Simulation summary

## SrCaHf2O6 (space group No. 105)
r2SCAN+rVV10 results
E_form: -3.7 eV atom⁻¹